Calculated properties

Calculations on Mn2Pt9Ta (space group P4/mmm) with DFT-r2SCAN yield a per-atom electron population of the occupied Ta(5d) states of 3.8, a DOS-weighted average of E − E_F over occupied Ta 5d states of -4.11 eV, a per-atom electron population of the occupied Mn(3d) states of 5.5, a DOS-weighted average of E − E_F over occupied Mn 3d states of -2.87 eV, a per-atom electron population of the occupied Pt(5d) states of 9.0 and a DOS-weighted average of E − E_F over occupied Pt 5d states of -3.61 eV. Calculations on C12H9F6N4P (space group P2_1) with r²SCAN+rVV10 yield a per-atom electron population of the occupied C(2p) states of 2.7, an occupied C 2p band center relative to the valence band maximum of -4.46 eV, a per-atom electron population of the occupied H(1s) states of 0.7, an occupied H 1s band center relative to the valence band maximum of -5.62 eV, a per-atom electron population of the occupied P(3p) states of 0.8 and an occupied P 3p band center relative to the valence band maximum of -7.24 eV. Calculations on Al2MgPt9 (space group P4/mmm) with DFT-r2SCAN yield a per-atom electron population of the occupied Pt(5d) states of 9.0, a DOS-weighted average of E − E_F over occupied Pt 5d states of -3.51 eV, a per-atom electron population of the occupied Al(3p) states of 2.1 and a DOS-weighted average of E − E_F over occupied Al 3p states of -5.05 eV. Calculations on La3Pd2Rh (space group Cmmm) with DFT-r2SCAN yield a per-atom electron population of the occupied Pd(4d) states of 9.3 and a DOS-weighted average of E − E_F over occupied Pd 4d states of -3.29 eV. Calculations on Cl6Cs2IrRb (space group Fm-3m) with r²SCAN+rVV10 yield a per-atom electron population of the occupied Cs(5p) states of 6.0, an occupied Cs 5p band center relative to the valence band maximum of -7.54 eV, a per-atom electron population of the occupied Rb(4p) states of 6.0, an occupied Rb 4p band center relative to the valence band maximum of -10.18 eV, a per-atom electron population of the occupied Ir(5d) states of 7.4 and an occupied Ir 5d band center relative to the valence band maximum of -2.08 eV. Calculations on Nb4Mo3Re (space group Pmmm) with DFT-r2SCAN yield a per-atom electron population of the occupied Nb(4d) states of 4.1, a DOS-weighted average of E − E_F over occupied Nb 4d states of -2.31 eV, a per-atom electron population of the occupied Mo(4d) states of 5.2, a DOS-weighted average of E − E_F over occupied Mo 4d states of -2.08 eV, a per-atom electron population of the occupied Re(5d) states of 5.9 and a DOS-weighted average of E − E_F over occupied Re 5d states of -2.57 eV. Calculations on GaPtU (space group P-62m) with DFT-r2SCAN yield a per-atom electron population of the occupied U(6d) states of 2.7, a DOS-weighted average of E − E_F over occupied U 6d states of -3.21 eV, a per-atom electron population of the occupied U(5f) states of 3.0, a DOS-weighted average of E − E_F over occupied U 5f states of -0.74 eV, a per-atom electron population of the occupied Pt(5d) states of 8.7 and a DOS-weighted average of E − E_F over occupied Pt 5d states of -4.23 eV. Calculations on Au3Ba2Ge4In (space group P-4m2) with DFT-r2SCAN yield a per-atom electron population of the occupied Ba(5p) states of 6.0, a DOS-weighted average of E − E_F over occupied Ba 5p states of -13.56 eV, a per-atom electron population of the occupied Au(5d) states of 9.6, a DOS-weighted average of E − E_F over occupied Au 5d states of -4.94 eV, a per-atom electron population of the occupied In(5s) states of 1.2 and a DOS-weighted average of E − E_F over occupied In 5s states of -5.94 eV. Calculations on HIn2Zr6 (space group Fm-3m) with DFT-r2SCAN yield a per-atom electron population of the occupied H(1s) states of 1.1 and a DOS-weighted average of E − E_F over occupied H 1s states of -6.41 eV. Calculations on Ag2STe3 (space group Cc) with r²SCAN+rVV10 yield a per-atom electron population of the occupied Ag(4d) states of 9.8, an occupied Ag 4d band center relative to the valence band maximum of -4.29 eV, a per-atom electron population of the occupied Te(5s) states of 1.9, an occupied Te 5s band center relative to the valence band maximum of -11.75 eV, a per-atom electron population of the occupied Te(5p) states of 4.1 and an occupied Te 5p band center relative to the valence band maximum of -3.59 eV. With DFT-r2SCAN, we obtain for GeNi3Sc2 (space group P6_3/mmc) a per-atom electron population of the occupied Sc(3d) states of 1.9, a DOS-weighted average of E − E_F over occupied Sc 3d states of -2.30 eV, a per-atom electron population of the occupied Ni(3d) states of 8.8, a DOS-weighted average of E − E_F over occupied Ni 3d states of -2.18 eV, a per-atom electron population of the occupied Ge(4s) states of 1.4 and a DOS-weighted average of E − E_F over occupied Ge 4s states of -9.65 eV. Calculations on GaIn2Y5 (space group Pbam) with DFT-r2SCAN yield a per-atom electron population of the occupied Y(4d) states of 2.0, a DOS-weighted average of E − E_F over occupied Y 4d states of -1.44 eV, a per-atom electron population of the occupied In(5s) states of 1.2, a DOS-weighted average of E − E_F over occupied In 5s states of -5.57 eV, a per-atom electron population of the occupied In(5p) states of 2.5 and a DOS-weighted average of E − E_F over occupied In 5p states of -1.54 eV. Calculations on AlGePt2Sr (space group P4/nmm) with DFT-r2SCAN yield a per-atom electron population of the occupied Ge(4p) states of 3.0 and a DOS-weighted average of E − E_F over occupied Ge 4p states of -3.80 eV. With DFT-r2SCAN, we obtain for CuLaRhY (space group Amm2) a per-atom electron population of the occupied La(5d) states of 2.3, a DOS-weighted average of E − E_F over occupied La 5d states of -2.18 eV, a per-atom electron population of the occupied La(4f) states of 0.2, a DOS-weighted average of E − E_F over occupied La 4f states of -1.80 eV, a per-atom electron population of the occupied Y(4d) states of 1.9 and a DOS-weighted average of E − E_F over occupied Y 4d states of -1.98 eV. Calculations on rucklidgeite (Bi2PbTe4) (space group R-3m) with r²SCAN+rVV10 yield a per-atom electron population of the occupied Pb(6s) states of 1.9, an occupied Pb 6s band center relative to the valence band maximum of -7.75 eV, a per-atom electron population of the occupied Pb(6p) states of 1.8, a per-atom electron population of the occupied Bi(6s) states of 2.0, an occupied Bi 6s band center relative to the valence band maximum of -10.89 eV and a per-atom electron population of the occupied Bi(6p) states of 2.6. With DFT-r2SCAN, we obtain for Ag2AlF6 (space group P2_1/c) a per-atom electron population of the occupied Ag(4d) states of 9.6, a DOS-weighted average of E − E_F over occupied Ag 4d states of -1.70 eV, a per-atom electron population of the occupied Al(3p) states of 0.5, a DOS-weighted average of E − E_F over occupied Al 3p states of -5.15 eV, a per-atom electron population of the occupied F(2p) states of 5.7 and a DOS-weighted average of E − E_F over occupied F 2p states of -4.02 eV. With r²SCAN+rVV10, we obtain for C6H18F4O2P2Si (space group P21/c) a per-atom electron population of the occupied H(1s) states of 0.7, an occupied H 1s band center relative to the valence band maximum of -4.74 eV, a per-atom electron population of the occupied Si(3p) states of 0.7, an occupied Si 3p band center relative to the valence band maximum of -4.89 eV, a per-atom electron population of the occupied C(2p) states of 3.6 and an occupied C 2p band center relative to the valence band maximum of -3.21 eV. With DFT-r2SCAN, we obtain for Ti4NbBi4 (space group I4/m) a per-atom electron population of the occupied Ti(3d) states of 2.9, a DOS-weighted average of E − E_F over occupied Ti 3d states of -1.41 eV, a per-atom electron population of the occupied Nb(4d) states of 4.5, a DOS-weighted average of E − E_F over occupied Nb 4d states of -1.51 eV, a per-atom electron population of the occupied Bi(6s) states of 1.7 and a DOS-weighted average of E − E_F over occupied Bi 6s states of -11.05 eV. With r²SCAN+U, we obtain for LuFe2O4 (space group P1) a per-atom electron population of the occupied Lu(5d) states of 1.2, an occupied Lu 5d band center relative to the valence band maximum of -4.62 eV, a per-atom electron population of the occupied Lu(4f) states of 14, an occupied Lu 4f band center relative to the valence band maximum of -3.56 eV, a per-atom electron population of the occupied Fe(3d) states of 5.9 and an occupied Fe 3d band center relative to the valence band maximum of -5.29 eV. With DFT-r2SCAN, we obtain for AlHgIO6 (space group P-31c) a per-atom electron population of the occupied Hg(5d) states of 9.9, an occupied Hg 5d band center relative to the valence band maximum of -4.29 eV, a per-atom electron population of the occupied Al(3p) states of 0.7, an occupied Al 3p band center relative to the valence band maximum of -4.34 eV, a per-atom electron population of the occupied I(5p) states of 1.5 and an occupied I 5p band center relative to the valence band maximum of -6.40 eV. With DFT-r2SCAN, we obtain for As2Cu2GeSiZr2 (space group P-4m2) a per-atom electron population of the occupied Zr(4d) states of 3.2, a DOS-weighted average of E − E_F over occupied Zr 4d states of -3.06 eV, a per-atom electron population of the occupied Cu(3d) states of 9.7, a DOS-weighted average of E − E_F over occupied Cu 3d states of -3.72 eV, a per-atom electron population of the occupied Ge(4s) states of 1.3 and a DOS-weighted average of E − E_F over occupied Ge 4s states of -9.15 eV. With DFT-r2SCAN, we obtain for Ba3Ge2Si (space group Pnma) a per-atom electron population of the occupied Si(3p) states of 3.2 and a DOS-weighted average of E − E_F over occupied Si 3p states of -2.71 eV. With DFT-r2SCAN, we obtain for ZrCo6Ga6 (space group Immm) a per-atom electron population of the occupied Ga(4p) states of 2.4 and a DOS-weighted average of E − E_F over occupied Ga 4p states of -4.08 eV. Calculations on CuGa2Ir2ZnZr3 (space group Amm2) with DFT-r2SCAN yield a per-atom electron population of the occupied Zr(4d) states of 3.1, a DOS-weighted average of E − E_F over occupied Zr 4d states of -2.67 eV, a per-atom electron population of the occupied Ir(5d) states of 8.0, a DOS-weighted average of E − E_F over occupied Ir 5d states of -3.21 eV, a per-atom electron population of the occupied Cu(3d) states of 9.7 and a DOS-weighted average of E − E_F over occupied Cu 3d states of -3.60 eV. With r²SCAN+U, we obtain for In2MnO6Pa (space group R3) a per-atom electron population of the occupied Pa(6d) states of 1.5, a DOS-weighted average of E − E_F over occupied Pa 6d states of -6.53 eV, a per-atom electron population of the occupied Pa(5f) states of 1.7, a DOS-weighted average of E − E_F over occupied Pa 5f states of -2.79 eV, a per-atom electron population of the occupied O(2p) states of 4.9 and a DOS-weighted average of E − E_F over occupied O 2p states of -5.42 eV. Calculations on Ge2Ir2Y (space group P4/nmm) with DFT-r2SCAN yield a per-atom electron population of the occupied Ge(4p) states of 2.8 and a DOS-weighted average of E − E_F over occupied Ge 4p states of -4.24 eV. With r²SCAN+rVV10, we obtain for C24H32Lu2O22 (space group P-1) a per-atom electron population of the occupied C(2p) states of 2.6, an occupied C 2p band center relative to the valence band maximum of -4.38 eV, a per-atom electron population of the occupied O(2p) states of 4.8 and an occupied O 2p band center relative to the valence band maximum of -3.48 eV. With DFT-r2SCAN, we obtain for AgIn2Sn (space group P4/mmm) a per-atom electron population of the occupied Ag(4d) states of 9.8, a DOS-weighted average of E − E_F over occupied Ag 4d states of -5.24 eV, a per-atom electron population of the occupied In(5s) states of 1.3, a DOS-weighted average of E − E_F over occupied In 5s states of -4.98 eV, a per-atom electron population of the occupied In(5p) states of 2.0 and a DOS-weighted average of E − E_F over occupied In 5p states of -3.67 eV. Calculations on AcBa2N4Pa (space group P2/m) with DFT-r2SCAN yield a per-atom electron population of the occupied Ba(5p) states of 5.9, a DOS-weighted average of E − E_F over occupied Ba 5p states of -13.10 eV, a per-atom electron population of the occupied Ac(6d) states of 1.5, a DOS-weighted average of E − E_F over occupied Ac 6d states of -2.01 eV, a per-atom electron population of the occupied Ac(5f) states of 0.5 and a DOS-weighted average of E − E_F over occupied Ac 5f states of -2.22 eV. With r²SCAN+rVV10, we obtain for NiPRbS4 (space group I4/mcm) a per-atom electron population of the occupied Rb(4p) states of 6.0, an occupied Rb 4p band center relative to the valence band maximum of -10.69 eV, a per-atom electron population of the occupied Ni(3d) states of 8.8, an occupied Ni 3d band center relative to the valence band maximum of -1.13 eV, a per-atom electron population of the occupied P(3p) states of 2.8 and a per-atom electron population of the occupied S(3p) states of 4.6. Calculations on Ge2NiRh4 (space group R-3m) with DFT-r2SCAN yield a per-atom electron population of the occupied Ni(3d) states of 8.7, a DOS-weighted average of E − E_F over occupied Ni 3d states of -2.33 eV, a per-atom electron population of the occupied Rh(4d) states of 8.4, a DOS-weighted average of E − E_F over occupied Rh 4d states of -2.68 eV, a per-atom electron population of the occupied Ge(4s) states of 1.4 and a DOS-weighted average of E − E_F over occupied Ge 4s states of -9.63 eV. Calculations on B2O6SnZn (space group R-3) with DFT-r2SCAN yield a per-atom electron population of the occupied Zn(3d) states of 10, an occupied Zn 3d band center relative to the valence band maximum of -3.79 eV, a per-atom electron population of the occupied Sn(5s) states of 0.7, an occupied Sn 5s band center relative to the valence band maximum of -7.37 eV, a per-atom electron population of the occupied Sn(5p) states of 0.9 and an occupied Sn 5p band center relative to the valence band maximum of -4.92 eV.